[r2SCAN+rVV10] Zn2HfO4 in Pbam, No. 55, (0 1 0) face, 4.8 Å film: calculated bandgap energy = 3.38 eV
[HSE06 hybrid DFT] Nb2RhCo2 in P4/mbm: calculated bandgap energy = 0.00 eV
[HSE06 hybrid DFT] CdO, (10-10)-oriented film, about 13 Å thick, with Te for the outermost O: calculated bandgap energy = 0.00 eV
[DFT (PBEsol)] HfZr2TiN4 in P3m1, (11-20) surface, 7.7 Å film: calculated bandgap energy = 0.00 eV
[HSE06 hybrid DFT] V5WRu4 in P4/mmm, (110) surface, 6.3 Å film: calculated bandgap energy = 0.00 eV
[HSE06 hybrid DFT] Cs2AgCl in Cmcm, No. 63: calculated bandgap energy = 0.00 eV
[N12] LuNbO4 in C2/m, No. 12, (1 1 0) face, 11.3 Å film: calculated bandgap energy = 3.80 eV
[r2SCAN meta-GGA] Fe10Si in C2/m, No. 12, (1 0 0) face, 9.9 Å film: calculated bandgap energy = 0.00 eV
[DFT (PBEsol)] Nb3Ir4Zn in P4/mmm, No. 123, (1 1 0) face, 6.1 Å film: calculated bandgap energy = 0.00 eV
[DFT (PBEsol)] Sc4AlAs3Se3 in Pmm2, No. 25: calculated bandgap energy = 1.30 eV
[HSE06 hybrid DFT] Fe4IrAl5, (110)-oriented film, about 8 Å thick, with Ga for the outermost Al: calculated bandgap energy = 0.00 eV
[HSE06 hybrid DFT] Au2Ag3, (100)-oriented film, about 10 Å thick, with Cd for the outermost Ag: calculated bandgap energy = 0.00 eV